Q: What does HSE (33% exact exchange) give for sodium-doped SnSe with a dopant concentration of 10^20.15 cm⁻³, grown at 490 °C and anion share 1?
A: The thermal ionisation energy of the acceptor is 0.00300 eV.

Task: estimate the r2SCAN+rVV10 result for B1 potassium fluoride.
Answer: E_f -2.97 eV/atom
Measurements on it find a formation enthalpy of -569.5 kJ/mol (298 K).

Q: What does DFT (r2SCAN) give for the (110) surface of LiPtIn2 in Fm-3m?
A: The WF is 3.83 eV.

Task: estimate the VASP (PBEsol with hybrid band edges) result for silver-doped SnS with a dopant concentration of 10^17 cm⁻³, grown at 300 °C and anion share 1.
Answer: base-10 logarithm of the hole concentration per cm³ 18.30 and supersaturation Δμ -0.167 eV

Q: What does DFT (r2SCAN) give for the (112) surface of SmVO4 in I41/a?
A: The surface energy per unit area is 1.03 J/m^2.

Q: What does DFT (r2SCAN) give for the (100) surface of cubic caesium lead fluoride in Pm-3m?
A: The surface energy per unit area is 0.13 J/m^2.

Task: estimate the the learned potential PET-OMat (on structures that it relaxed and DFT didn't) result for Ca2Ir2I in P-6m2 (ion: I, by: vacancy).
Answer: vacancy-mediated I migration barrier (MLIP) 0.49 eV

Q: What does DFT (r2SCAN) give for LaMnSi in P4/nmm?
A: The E_f is -0.61 eV/atom.

Task: estimate the DFT-PBE result for the (111) surface of L12 lanthanum tristannide in Pm-3m.
Answer: WF 3.63 eV

Task: estimate the r2SCAN+rVV10 result for the (101) surface of LaRh3Si2 in Imma.
Answer: surface energy per unit area 1.96 J/m^2

Task: estimate the DFT-PBE result for LaRuPO in P4/nmm.
Answer: magnetization M 0.00 μB/atom

Q: What does VASP (PBEsol) give for GeO2 containing 45% SnO2, grown at 900 °C at an anion share of 1 and doped with gallium (10^15.9 cm⁻³) and silicon (10^16 cm⁻³)?
A: The Fermi energy at 300 K is 0.224 eV, the thermal ionisation energy of the acceptor is 0.128 eV, the log₁₀ of the solute saturation concentration in cm⁻³ is 20.16 and the supersaturation Δμ is -0.525 eV.

Q: What does HSE06, with the vacuum from r2SCAN+rVV10 give for the (001) surface of TlZnGaS4 in I-4?
A: The HSE06-calculated ionization energy (IE) is 5.60 eV and the HSE06 electron affinity is 3.49 eV.

Q: What does DFT (r2SCAN) give for Li5Cr3O7 in P2_1/m?
A: The magnetization M is 0.00 μB/atom.

Q: What does r2SCAN+rVV10 give for ZnSnCl6 in P312?
A: The ρ_calc is 3.71 g/cm^3 and the E_coh is 2.84 eV/atom.

Q: What does hybrid DFT (HSE06) give for NaTlO2 in R-3m?
A: The calculated band-gap energy is 1.84 eV.

Task: estimate the DFT (r2SCAN) result for the (010) surface of LuTi2Ge in Cmcm.
Answer: surface energy per unit area 0.99 J/m^2

Task: estimate the DFT (r2SCAN) result for Ca3Mg2Sb2Te2 in R-3m.
Answer: ρ_calc 4.06 g/cm^3, E_hull (compound itself excluded from the hull) 5 meV per atom and E_coh 3.49 eV/atom

Task: estimate the RPBE result for the (31-1) surface of Ho2Mo2C3 in C2/m.
Answer: dissociation barrier of adsorbed N2 (RPBE) 1.51 eV, E_a(N2(g) dissociative adsorption, RPBE) 0.78 eV, E_ads(dissociated N2, adjacent fragments, RPBE) -0.70 eV, transition-state energy E_TS for dissociative adsorption of N2 with the RPBE functional 0.78 eV and DFT-RPBE adsorption energy E_ad of molecularly adsorbed N2 -0.72 eV

Task: estimate the VASP (PBEsol with hybrid band edges) result for aluminum-doped GeO2 with a dopant concentration of 10^17.5 cm⁻³, grown at 475 °C with anion share 1 and a hydrogen partial pressure of 10^0 bar (remark: hydrogen from H2 or its compound with the anion, whichever gives it the lower chemical potential).
Answer: Fermi energy at 300 K 0.809 eV, thermal ionisation energy of the acceptor 0.313 eV, log₁₀ of the concentration of compensating charges in cm⁻³ 17.45 and supersaturation Δμ -0.179 eV

Q: What does DFT (r2SCAN) give for TaWSi4 in F222?
A: The magnetization M is 0.00 μB/atom.

Q: What does rev-vdW-DF2 give for PdAu2TiO6 in C2/m?
A: The average volume per atom is 12.6 Å3/atom.

Q: What does r2SCAN+rVV10 give for Ba4BeZnP4 in I222?
A: The average volume per atom is 27.4 Å3/atom.

Task: estimate the DFT-PBE result for CaCuBi in P6_3/mmc.
Answer: magnetization M 0.00 μB/atom